Calculated properties

We ran r2SCAN on IrRhSn in Pnma and found that its mean separation ⟨d⟩ between iridium and its 13 closest neighbors is 2.878 Å.
When IrPtCo6Si4 in Pm is calculated with PBEsol, the mean separation ⟨d⟩ between iridium and its 13 closest neighbors is 2.613 Å and the mean separation ⟨d⟩ between platinum and its 13 closest neighbors is 2.626 Å.